Simulation summary

With r2SCAN meta-GGA, we obtain for the (211) surface of Ir3CuAl4 (space group Im-3m) a WF of 4.83 eV.
When HfN (Fm-3m) is measured, the work function is 3.7 eV. Calculations on a (100)-oriented surface of rock-salt HfN (space group No. 225) with r2SCAN meta-GGA yield a WF of 2.11 eV.
Calculations on a (11-20)-oriented surface of rhombohedral HfTi3S6 (space group No. 148) with r2SCAN+rVV10 yield a WF of 4.88 eV.
Calculations on a (001)-oriented surface of orthorhombic FeGa (space group No. 53) with r2SCAN meta-GGA yield a WF of 4.35 eV.
Calculations on a (10-11)-oriented surface of hexagonal Ni2AlSi (space group No. 194) (no spin) with r2SCAN meta-GGA yield a WF of 4.42 eV.
Calculations on a (103)-oriented surface of ThCr2Si2-type SmIr2Si2 with r2SCAN meta-GGA yield a WF of 4.19 eV.
With r2SCAN meta-GGA, we obtain for a (10-17)-oriented surface of rhombohedral Th2GeTe (space group No. 166) a WF of 3.38 eV.
With DFT (PBEsol), we obtain for a (001)-oriented surface of tetragonal Zr2Cd3 (space group No. 139) a WF of 3.88 eV.